Simulation summary

Compound	Space group	Functional	Lattice parameter a [angstrom]	Density [g cm⁻³]	Average distance from each atom to its closest neighbor [angstrom]	Lattice parameter β (conventional cell) [°]	d_min(O–first shell) [angstrom]
RbTlBi2O4	C2	DFT-PBE	7.818	6.796	2.276	126.1	2.111